Compound; System; Method; Remark; Result
conversion of [TaO(OH)4(H2O)]⁻ by C6H6O3 into [TaO(C6H5O3)(OH)3]⁻ plus 2 H2O in aqueous solution; ligand, in any protonation state: maltolate; ωB97M-V/SMD//B3LYP-D4 with no outer waters; not checked against measurements, and ωB97M-V/SMD's mean absolute error on binding constants is 9.3 log units; "logarithm of the equilibrium constant (log_10 K) at 25 °C 7.9; standard Gibbs energy of reaction (Δ_rG°) at 25 °C -45.2 kJ/mol"
aqueous ligand substitution [Ge(OH)5]⁻ + C6H5NO2 → [Ge(C6H4NO2)(OH)4]⁻ + H2O; ligand, in any protonation state: picolinate; LC-ωPBE-D3(BJ)/SMD//B3LYP-D4 with no outer waters; not checked against measurements, and ωB97M-V/SMD's mean absolute error on binding constants is 9.3 log units; logarithm of the equilibrium constant (log_10 K) at 25 °C 4.6
conversion of [Ti(C5H7O2)(OH)(H2O)3]²⁺ to [Ti(C5H7O2)2(H2O)2]²⁺ in water with uptake of one C5H8O2 and loss of 2 H2O; ligand, in any protonation state: acetylacetonate; r²SCAN-D4/SMD//B3LYP-D4 with 12 explicit outer waters; not checked against measurements, and ωB97M-V/SMD's mean absolute error on binding constants is 2.5 log units; logarithm of the equilibrium constant (log_10 K) at 25 °C 3.5
aqueous equilibrium [MoO(OH)3(H2O)] + HSO4⁻ + H⁺ ⇌ [MoO(SO4)(OH)(H2O)3]; ligand, in any protonation state: sulfate; r²SCAN-D4/SMD//B3LYP-D4 with 12 explicit outer waters; not checked against measurements, and ωB97M-V/SMD's mean absolute error on binding constants is 2.5 log units; logarithm of the equilibrium constant (log_10 K) at 25 °C 2.8
the aqueous equilibrium [TiO(OH)4]²⁻ + C3H6O3 ⇌ [TiO(C3H4O3)(OH)2]²⁻ + 2 H2O; ligand, in any protonation state: L-lactate; ωB97M-V/SMD//B3LYP-D4 with 12 explicit outer waters; not checked against measurements, and ωB97M-V/SMD's mean absolute error on binding constants is 2.5 log units; "logarithm of the equilibrium constant (log_10 K) at 25 °C 11.1; standard Gibbs energy of reaction (Δ_rG°) at 25 °C -63.2 kJ/mol"
reaction [TiO(H2O)5]²⁺ + C6H6O ⇌ [Ti(C6H5O)(OH)(H2O)4]²⁺ + H2O in aqueous solution; ligand, in any protonation state: phenolate; DLPNO-CCSD(T)/CBS//B3LYP-D4 plus ωB97M-V/SMD solvation with no outer waters; not checked against measurements, and ωB97M-V/SMD's mean absolute error on binding constants is 9.3 log units; logarithm of the equilibrium constant (log_10 K) at 25 °C -8.4
reaction [Ge(OH)6]²⁻ + C6H6O ⇌ [Ge(C6H5O)(OH)5]²⁻ + H2O in aqueous solution; ligand, in any protonation state: phenolate; r²SCAN-D4/SMD//B3LYP-D4 with 12 explicit outer waters; not checked against measurements, and ωB97M-V/SMD's mean absolute error on binding constants is 2.5 log units; logarithm of the equilibrium constant (log_10 K) at 25 °C 1.0
ligand exchange [Pt(OH)4(H2O)2] + C2H2O4 → [Pt(C2O4)(OH)2(H2O)2] + 2 H2O in water; ligand, in any protonation state: oxalate; ωB97M-V/C-PCM//B3LYP-D4 with no outer waters; not checked against measurements, and ωB97M-V/SMD's mean absolute error on binding constants is 9.3 log units; logarithm of the equilibrium constant (log_10 K) at 25 °C 12.6
reaction of [Ru(OH)4(H2O)2] with NO3⁻ and H⁺ in water to give [Ru(NO3)(OH)3(H2O)2] and H2O; ligand, in any protonation state: nitrate; r²SCAN-D4/SMD//B3LYP-D4 with no outer waters and a literature proton hydration energy; not checked against measurements, and ωB97M-V/SMD's mean absolute error on binding constants is 9.3 log units; logarithm of the equilibrium constant (log_10 K) at 25 °C 5.3
aqueous 1:1 reaction between [Ge(OH)6]²⁻ and neutral C2H6O2 yielding [Ge(C2H4O2)(OH)4]²⁻ with loss of 2 H2O; ligand, in any protonation state: ethylene glycol; r²SCAN-D4/SMD//B3LYP-D4 with no outer waters; not checked against measurements, and ωB97M-V/SMD's mean absolute error on binding constants is 9.3 log units; logarithm of the equilibrium constant (log_10 K) at 25 °C 3.8
the aqueous equilibrium [TaOF2(OH)2(H2O)]⁻ + HF ⇌ [TaOF3(OH)(H2O)]⁻ + H2O; -; ωB97M-V/SMD//B3LYP-D4 with 12 explicit outer waters plus a DLPNO-CCSD(T) correction found without them; not checked against measurements, and ωB97M-V/SMD's mean absolute error on binding constants is 2.5 log units; logarithm of the equilibrium constant (log_10 K) at 25 °C 6.4
reaction [MoO3(C3H2O4)(H2O)]²⁻ + C3H4O4 ⇌ [MoO2(C3H2O4)(C3H3O4)(OH)]²⁻ + H2O in aqueous solution; ligand, in any protonation state: malonate; ωB97M-V/SMD//B3LYP-D4 with 12 explicit outer waters; not checked against measurements, and ωB97M-V/SMD's mean absolute error on binding constants is 2.5 log units; "logarithm of the equilibrium constant (log_10 K) at 25 °C -2.2; standard Gibbs energy of reaction (Δ_rG°) at 25 °C 12.3 kJ/mol"
aqueous ligand substitution [WO2(C2O4)(OH)(H2O)]⁻ + C2H2O4 → [WO2(C2HO4)(C2O4)(H2O)]⁻ + H2O; ligand, in any protonation state: oxalate; PBE0-D3(BJ)/SMD//B3LYP-D4 with no outer waters; not checked against measurements, and ωB97M-V/SMD's mean absolute error on binding constants is 9.3 log units; logarithm of the equilibrium constant (log_10 K) at 25 °C -2.3
1:1 complex formation in water (ReO3(OH)(H2O) + H3PO4 ⇄ ReO3(H2PO4)(H2O)2); ligand, in any protonation state: phosphate; ωB97M-V/SMD//B3LYP-D4 with 12 explicit outer waters plus a DLPNO-CCSD(T) correction found without them; "not checked against measurements, and ωB97M-V/SMD's mean absolute error on binding constants is 2.5 log units; a species may have a lower form"; logarithm of the equilibrium constant (log_10 K) at 25 °C 1.8
ligand exchange [Hf(OH)4(H2O)2] + C7H5NO4 → [Hf(C7H3NO4)(OH)2(H2O)2] + 2 H2O in water; ligand, in any protonation state: dipicolinate; LC-ωPBE-D3(BJ)/SMD//B3LYP-D4 with no outer waters; not checked against measurements, and ωB97M-V/SMD's mean absolute error on binding constants is 9.3 log units; logarithm of the equilibrium constant (log_10 K) at 25 °C 20.2
the aqueous equilibrium [TeO(OH)2(H2O)2] + C6H6O2 ⇌ [Te(C6H4O2)(OH)2(H2O)] + 2 H2O; ligand, in any protonation state: catecholate; r²SCAN-D4/SMD//B3LYP-D4 with 12 explicit outer waters; not checked against measurements, and ωB97M-V/SMD's mean absolute error on binding constants is 2.5 log units; logarithm of the equilibrium constant (log_10 K) at 25 °C 0.7
aqueous speciation reaction [RuO(OH)4] + C2H5NO2 = [RuO3(C2H5NO2)(H2O)] + H2O; ligand, in any protonation state: glycinate; LC-ωPBE-D3(BJ)/SMD//B3LYP-D4 with no outer waters; not checked against measurements, and ωB97M-V/SMD's mean absolute error on binding constants is 9.3 log units; logarithm of the equilibrium constant (log_10 K) at 25 °C 1.2
the aqueous equilibrium [Ge(OH)6]²⁻ + C2H4O3 ⇌ [Ge(C2H2O3)(OH)4]²⁻ + 2 H2O; ligand, in any protonation state: glycolate; r²SCAN-D4/SMD//B3LYP-D4 with 12 explicit outer waters; not checked against measurements, and ωB97M-V/SMD's mean absolute error on binding constants is 2.5 log units; logarithm of the equilibrium constant (log_10 K) at 25 °C 9.9
aqueous equilibrium [Hf(OH)4(H2O)2] + H3P2O7⁻ + H⁺ ⇌ [Hf(H2P2O7)(OH)2(H2O)4]; ligand, in any protonation state: pyrophosphate; r²SCAN-D4/SMD//B3LYP-D4 with 12 explicit outer waters; "not checked against measurements, and ωB97M-V/SMD's mean absolute error on binding constants is 2.5 log units; a species often fell apart among outer waters"; logarithm of the equilibrium constant (log_10 K) at 25 °C 9.7
complex formation in water (H3PO4 + [Ge(HPO4)(OH)4]²⁻ → [Ge(HPO4)(H2PO4)(OH)3(H2O)]²⁻); ligand, in any protonation state: phosphate; r²SCAN-D4/SMD//B3LYP-D4 with no outer waters; not checked against measurements, and ωB97M-V/SMD's mean absolute error on binding constants is 9.3 log units; logarithm of the equilibrium constant (log_10 K) at 25 °C 8.6
the aqueous equilibrium [Hf(OH)2(H2O)6]²⁺ + C6H5NO2 ⇌ [Hf(C6H4NO2)(OH)(H2O)5]²⁺ + 2 H2O; ligand, in any protonation state: picolinate; r²SCAN-D4/SMD//B3LYP-D4 with 12 explicit outer waters; not checked against measurements, and ωB97M-V/SMD's mean absolute error on binding constants is 2.5 log units; logarithm of the equilibrium constant (log_10 K) at 25 °C 5.2
the aqueous equilibrium [TeO(OH)5]⁻ + C4H6O6 ⇌ [Te(C4H3O6)(OH)4]⁻ + 2 H2O; ligand, in any protonation state: L-tartrate; ωB97M-V/SMD//B3LYP-D4 with 12 explicit outer waters plus a DLPNO-CCSD(T) correction found without them; not checked against measurements, and ωB97M-V/SMD's mean absolute error on binding constants is 2.5 log units; logarithm of the equilibrium constant (log_10 K) at 25 °C 5.4
ligand exchange [Zr(OH)4(H2O)2] + C4H7NO4 → [Zr(C4H5NO4)(OH)2(H2O)2] + 2 H2O in water; ligand, in any protonation state: iminodiacetate; ωB97M-V/C-PCM//B3LYP-D4 with no outer waters; not checked against measurements, and ωB97M-V/SMD's mean absolute error on binding constants is 9.3 log units; logarithm of the equilibrium constant (log_10 K) at 25 °C 17.1
the aqueous equilibrium [As(H2PO4)(OH)2] + H3PO4 ⇌ [As(H2PO4)2(OH)] + H2O; ligand, in any protonation state: phosphate; LC-ωPBE-D3(BJ)/SMD//B3LYP-D4 with no outer waters; not checked against measurements, and ωB97M-V/SMD's mean absolute error on binding constants is 9.3 log units; logarithm of the equilibrium constant (log_10 K) at 25 °C 1.3
ligand exchange [Sn(C2H4NO2)(OH)3(H2O)] + C2H5NO2 → [Sn(C2H4NO2)2(OH)2] + 2 H2O in water; ligand, in any protonation state: glycinate; PBE0-D3(BJ)/SMD//B3LYP-D4 with 12 explicit outer waters; not checked against measurements, and ωB97M-V/SMD's mean absolute error on binding constants is 2.5 log units; logarithm of the equilibrium constant (log_10 K) at 25 °C 0.5
reaction [WO4]²⁻ + C3H6O3 ⇌ [WO3(C3H4O3)]²⁻ + H2O in aqueous solution; ligand, in any protonation state: L-lactate; PBE0-D3(BJ)/SMD//B3LYP-D4 with no outer waters; not checked against measurements, and ωB97M-V/SMD's mean absolute error on binding constants is 9.3 log units; logarithm of the equilibrium constant (log_10 K) at 25 °C 6.8
the aqueous equilibrium [TeO(OH)2(H2O)2] + H3PO4 ⇌ [Te(H2PO4)(OH)3(H2O)] + H2O; ligand, in any protonation state: phosphate; PBE0-D3(BJ)/SMD//B3LYP-D4 with 12 explicit outer waters; not checked against measurements, and ωB97M-V/SMD's mean absolute error on binding constants is 2.5 log units; logarithm of the equilibrium constant (log_10 K) at 25 °C -1.1
the aqueous equilibrium [Zr(C2H5NO2)(OH)2(H2O)4]²⁺ + C2H5NO2 ⇌ [Zr(C2H4NO2)(C2H5NO2)(OH)(H2O)3]²⁺ + 2 H2O; ligand, in any protonation state: glycinate; PBE0-D3(BJ)/SMD//B3LYP-D4 with 12 explicit outer waters; not checked against measurements, and ωB97M-V/SMD's mean absolute error on binding constants is 2.5 log units; logarithm of the equilibrium constant (log_10 K) at 25 °C 6.6
conversion of [Zr(OH)2(H2O)6]²⁺ to [Zr(C6H5O3)(OH)(H2O)4]²⁺ in water with uptake of one C6H6O3 and loss of 3 H2O; ligand, in any protonation state: maltolate; r²SCAN-D4/SMD//B3LYP-D4 with 12 explicit outer waters; not checked against measurements, and ωB97M-V/SMD's mean absolute error on binding constants is 2.5 log units; logarithm of the equilibrium constant (log_10 K) at 25 °C 8.4
the aqueous equilibrium [Zr(OH)2(H2O)6]²⁺ + C4H6O5 ⇌ [Zr(C4H4O5)(H2O)5]²⁺ + 3 H2O; ligand, in any protonation state: L-malate; LC-ωPBE-D3(BJ)/SMD//B3LYP-D4 with no outer waters; not checked against measurements, and ωB97M-V/SMD's mean absolute error on binding constants is 9.3 log units; logarithm of the equilibrium constant (log_10 K) at 25 °C 9.7
aqueous speciation reaction [CrO2(OH)2] + C2H2O4 = [CrO2(C2O4)(H2O)] + H2O; ligand, in any protonation state: oxalate; DLPNO-CCSD(T)/CBS//B3LYP-D4 plus ωB97M-V/SMD solvation with no outer waters; "not checked against measurements, and ωB97M-V/SMD's mean absolute error on binding constants is 9.3 log units; a large T1 diagnostic"; logarithm of the equilibrium constant (log_10 K) at 25 °C 0.1
aqueous speciation reaction [Mo(OH)4(H2O)2] + H3PO4 = [MoO(HPO4)(H2O)4] + H2O; ligand, in any protonation state: phosphate; ωB97M-V/SMD//B3LYP-D4 with no outer waters; not checked against measurements, and ωB97M-V/SMD's mean absolute error on binding constants is 9.3 log units; "logarithm of the equilibrium constant (log_10 K) at 25 °C 9.2; standard Gibbs energy of reaction (Δ_rG°) at 25 °C -52.4 kJ/mol"